First-principles data

ScBN2 [P3m1]
functional: PET-OMat-S (machine-learned potential)
lowest zone-center optical phonon frequency (negative if imaginary): -53.19 cm-1

YAuZn2Ge [I4mm]
functional: hybrid DFT (HSE06)
lowest zone-center optical phonon frequency (negative if imaginary): 75.03 cm-1

Cd7Se3Te4 [R3m]
functional: MACE-MPA-0 (machine-learned potential)
lowest zone-center optical phonon frequency (negative if imaginary): 16.15 cm-1

TiBiO3 [R-3c]
functional: MACE-MPA-0 (machine-learned potential)
lowest zone-center optical phonon frequency (negative if imaginary): -144.6 cm-1

Ca2HgO3 [Immm]
functional: r2SCAN+D3(BJ)
lowest zone-center optical phonon frequency (negative if imaginary): 76.81 cm-1
average ε∞: 5.242
isotropically averaged refractive index n(λ → ∞): 2.290

HfFeNiSi2 [Cccm]
functional: SevenNet-l3i5 (machine-learned potential)
lowest zone-center optical phonon frequency (negative if imaginary): 68.27 cm-1

Pb3SeTe2 [P-3m1]
functional: DFT-PBEsol
lowest zone-center optical phonon frequency (negative if imaginary): 45.16 cm-1

PbZrN2 [R-3m]
functional: DFT-PBEsol
lowest zone-center optical phonon frequency (negative if imaginary): -74.84 cm-1

In2CS [I-42d]
functional: PBEsol+D3
lowest zone-center optical phonon frequency (negative if imaginary): 66.76 cm-1

BeHgPbSe4 [I-4]
functional: DFT-PBEsol
lowest zone-center optical phonon frequency (negative if imaginary): 44.42 cm-1

Mg3In2Ga3 [Immm]
functional: PET-OMAD-S (machine-learned potential)
lowest zone-center optical phonon frequency (negative if imaginary): 36.54 cm-1

RbSnBi [P63mc]
functional: N12
lowest zone-center optical phonon frequency (negative if imaginary): 25.05 cm-1

IrRhNi4Al6 [I4mm]
functional: PET-OMat-S (machine-learned potential)
lowest zone-center optical phonon frequency (negative if imaginary): 109.3 cm-1

Li3PdGa2Al3 [P-62m]
functional: PET-MAD-S 1.6 (machine-learned potential)
lowest zone-center optical phonon frequency (negative if imaginary): 86.05 cm-1

La3NiO [Pm-3m]
functional: MACE-MPA-0 (machine-learned potential)
lowest zone-center optical phonon frequency (negative if imaginary): -61.23 cm-1

Sr2Rh4NiBi3 [P-4m2]
functional: MACE-MPA-0 (machine-learned potential)
lowest zone-center optical phonon frequency (negative if imaginary): 38.12 cm-1